First-principles data

At the HSE level, a Cr_i center in 4H-carborundum (remark: a lower state may be missing; this method missed its lab check on levels) shows an emission bandwidth at 300 K for electron capture by a center of charge +2 of 0.44 eV. According to DD-RSH-CAM, an Au_Zn center in IGZO (ZnInGaO4) (space group R3m, No. 160) (remark: this method missed its lab check on levels) has a full width at half maximum of the emission band at 300 K for hole capture at charge 0 of 0.72 eV. At the DD-RSH-CAM level, Zn on Al's site in InAl7N8 (space group Cm) (an ordered alloy, on the 4b site with 4 N neighbours at a mean 1.90 Å) (remark: a lower state may be missing; this method missed its lab check on levels) shows an emission bandwidth at 300 K for electron capture by a center of charge 0 of 0.55 eV. At the HSE level, a Zn_Ge center in alpha-quartz germanium oxide (space group P3_121, No. 152) shows an emission bandwidth at 300 K for electron capture by a center of charge -1 of 0.74 eV. At the HSE level, a Ta_i center in h-boron nitride (remark: a lower state may be missing; this method missed its lab check on levels) shows a full width at half maximum of the emission band at 300 K for hole capture at charge 0 of 0.56 eV. At the HSE level, a Cl_O center in C-type scandium(III) oxide (remark: this method missed its lab check on levels) shows a full width at half maximum of the emission band at 300 K for hole capture at charge 0 of 0.68 eV. According to HSE, a Ni_i center in hafnium dioxide (HfO2) (space group P4_2/nmc, No. 137) (remark: a lower state may be missing; this method missed its lab check on levels) has a full width at half maximum of the emission band at 300 K for hole capture at charge +1 of 0.74 eV. At the HSE level, a W_Y center in cubic yttrium(III) oxide (space group Ia-3, No. 206) (on the 8a site with 6 O neighbours at a mean 2.28 Å) shows an emission bandwidth at 300 K for electron capture by a center of charge +3 of 0.75 eV. According to HSE, a Zr_Al center in ScAl7N8 (space group Cm, No. 8) (an ordered alloy, on the 2a site with 4 N neighbours at a mean 1.91 Å) (remark: this method missed its lab check on levels) has a full width at half maximum of the emission band at 300 K for hole capture at charge 0 of 0.62 eV. According to DD-RSH-CAM, an As_Ga center in zincblende gallium monophosphide (space group F-43m, No. 216) has a full width at half maximum of the emission band at 300 K for hole capture at charge 0 of 0.29 eV. According to DD-RSH-CAM, B on S's site in Ge4Se3S (space group P-1) (an ordered alloy) has a full width at half maximum of the emission band at 300 K for hole capture at charge -2 of 0.22 eV. At the DD-RSH-CAM level, an Ar_i center in tetragonal zirconium oxide (remark: a lower state may be missing; the carriers may be the host's own; this method missed its lab check on levels) shows a full width at half maximum of the emission band at 300 K for hole capture at charge -1 of 0.47 eV.